DFT results

With r2SCAN+D3(BJ), we obtain for a sheet of WSTe in Pm (2 layers) a CBM effective mass of 0.44 m_e.

With rVV10, we obtain for a sheet of MgTe in R-3m (1 layer) an EA of 3.28 eV.

With DFT (r2SCAN), we obtain for Zr substituting for Ta (site 1 of 2) in Ta2MoAlN2 in P21/m (1 in 8) a unit cell dimension a of 5.994 Å, a lattice parameter b of 3.116 Å, a c lattice constant of 7.936 Å, an average bond length at the dopant site (5 nearest neighbors) of 2.245 Å and a per-atom volume change ΔV/V_0 of 0.885 %.

With DFT-PBEsol, we obtain for V_Co (q = 0) in MgCoF5 in No. 15 (28-atom host supercell) (remark: not the ground state) a total magnetic moment per cell of 15 Bohr magnetons and a highest spin magnetic moment among all atomic sites of 3.241 Bohr magnetons.